{"compound": "Nb4Al4Si4C11", "space_group": "R-3m", "system": "ion: Cu, by: interstitial, directions: 1", "method": "a learned potential (on structures that it relaxed and DFT didn't)", "MLFF-predicted migration energy E_m of Cu_i along the easiest route [eV]": 0.58}
{"compound": "Mn2Ti3O8", "space_group": "P4332", "system": "ion: Cu, by: interstitial, directions: 1", "method": "a learned potential (on structures that it relaxed and DFT didn't)", "MLFF-predicted migration energy E_m of Cu_i along the easiest route [eV]": 2.01}
{"compound": "Ga3Al5O12", "space_group": "Imma", "system": "ion: Cu, by: interstitial, directions: 1", "method": "a learned potential (on structures that it relaxed and DFT didn't)", "MLFF-predicted migration energy E_m of Cu_i along the easiest route [eV]": 3.61}
{"compound": "Co3(PO4)2 (cobaltous phosphate)", "space_group": "Cmce", "system": "ion: Cu, by: interstitial, directions: 1", "method": "a learned potential (on structures that it relaxed and DFT didn't)", "MLFF-predicted migration energy E_m of Cu_i along the easiest route [eV]": 1.64}
{"compound": "Ca6HfO8", "space_group": "Fm-3m", "system": "ion: Cu, by: interstitial, directions: 1", "method": "a learned potential (on structures that it relaxed and DFT didn't)", "MLFF-predicted migration energy E_m of Cu_i along the easiest route [eV]": 2.70}
{"compound": "Ba2PdO3", "space_group": "Immm", "system": "ion: Cu, by: interstitial, directions: 1", "method": "a learned potential (on structures that it relaxed and DFT didn't)", "MLFF-predicted migration energy E_m of Cu_i along the easiest route [eV]": 0.81}
{"compound": "Y7Ta9O33", "space_group": "Cm", "system": "ion: Cu, by: interstitial, directions: 1", "method": "a learned potential (on structures that it relaxed and DFT didn't)", "MLFF-predicted migration energy E_m of Cu_i along the easiest route [eV]": 2.49}
{"compound": "pyrochlore cadmium pyroantimonate", "system": "ion: Cu, by: interstitial, directions: 1", "method": "a learned potential (on structures that it relaxed and DFT didn't)", "MLFF-predicted migration energy E_m of Cu_i along the easiest route [eV]": 2.43}